Calculated properties

the aqueous half-reaction [IrCl6]²⁻ + e⁻ ⇌ [IrCl6]³⁻ by r²SCAN-D4/SMD//B3LYP-D4 with 12 explicit outer waters (remark: the method's mean absolute error on like measurements is 0.30 V) -> standard electrode potential relative to the standard hydrogen electrode (SHE) 0.71 V
proton-coupled electron transfer [Fe(OH)₂(H₂O)₄]⁺ + e⁻ + H⁺ → [Fe(OH)(H₂O)₅]⁺ in water by ωB97M-V/SMD//B3LYP-D4 with 12 explicit outer waters (remark: the method's mean absolute error on like measurements is 0.19 V) -> standard electrode potential relative to the standard hydrogen electrode (SHE) 0.93 V
aqueous half-reaction [CeF2(H2O)6]²⁺ + e⁻ ⇌ [CeF2(H2O)6]⁺ by ωB97M-V/SMD//B3LYP-D4 with 12 explicit outer waters (remark: the method's mean absolute error on like measurements is 0.19 V) -> standard electrode potential relative to the standard hydrogen electrode (SHE) 1.83 V
aqueous half-reaction [SnCl2(H2O)4]²⁺ + 2 e⁻ ⇌ [SnCl2(H2O)2] + 2 H2O by PBE0-D3(BJ)/SMD//B3LYP-D4 with 12 explicit outer waters (remark: the method's mean absolute error on like measurements is 0.19 V) -> standard electrode potential relative to the standard hydrogen electrode (SHE) 0.24 V